| Crystal | System | Theory | Interatomic distance d_P–Ga from the defect P, averaged over 4 adjacent Ga atoms [Å] |
|---|---|---|---|
| GaN | vacancy–P complex (V_{N}–P_{N}), charge state +1, C1 symmetry | HSE06 at r²SCAN's lattice | 2.219 |